Computed values

[r²SCAN on HSE06 geometries] monoclinic HfO2, Y-on-Hf substitution adjacent to a Si-on-Hf substitution, charge 0, spin 1/2, about C1 symmetry, nucleus: O with 3 Hf at 2.05 to 2.13 Å, 2.72 Å from the atom with the most spin (remark: a lower, rearranged state exists): ¹⁷O quadrupole coupling constant = -0.56 MHz, Voronoi spin population of the atom = 0.019 electrons